Computed values

LaHfGa (P4/nmm) / DFT-r2SCAN / net magnetic moment 0.00 μB/atom
La2YB10O19 (C2) / DFT-r2SCAN / net magnetic moment 0.03 μB/atom
Rb3Ce2HgS6 (C2/m) / r2SCAN+rVV10 / net magnetic moment 0.00 μB/atom
Ag2OsCl4F2 (C2/m) / r2SCAN+rVV10 / net magnetic moment 0.00 μB/atom
Li4Nb3V3Sb2O16 (Cm) / r2SCAN+U / net magnetic moment 0.07 μB/atom
Sr2GdTaO6 (C2/m) / DFT-r2SCAN / net magnetic moment 0.70 μB/atom
Rh5Pt4 (I4/mmm) / DFT-r2SCAN / net magnetic moment 0.36 μB/atom
BaLa2CrO5 (Immm) / r2SCAN+U / net magnetic moment 0.00 μB/atom
Pa2Am4O11 (C2) / DFT-r2SCAN / net magnetic moment 1.41 μB/atom
CoPd4Pt4 (I4/mmm) / DFT-r2SCAN / net magnetic moment 0.59 μB/atom
VNiRh6 (I4/mmm) / DFT-r2SCAN / net magnetic moment 0.00 μB/atom
CsTlCuCl4 (P21/m) / r2SCAN+rVV10 / net magnetic moment 0.00 μB/atom